cobalt gallium boride Co21Ga2B6 (Fm-3m, No. 225), at 8 gigapascals by r2SCAN → lattice parameter a 10.29 angstrom, ρ 8.800 g/cm^3, average nearest-neighbour interatomic distance 2.082 angstrom, minimum first-shell distance around B 2.027 angstrom, maximum first-shell bond length around boron 2.070 angstrom, volume strain ε_V -3.105 %
lutetium sulfide LuS2 (P21/c, No. 14) by PBEsol → ⟨d_NN⟩ (Lu site, 9-fold coordination) 2.803 angstrom
Fe3As (Pm-3n) by HISS → average DOS within approximately ±0.2 eV of the Fermi level 0.106 states/eV per atom, DOS spin polarization near E_F -60.99 %, maximum local spin moment 3.113 Bohr magnetons
Ir-Ni compound Ir5Ni4 (I4/mmm, No. 139) by SevenNet-l3i5 (machine-learned potential) → lowest zone-center optical phonon frequency (negative if imaginary) 88.50 1/cm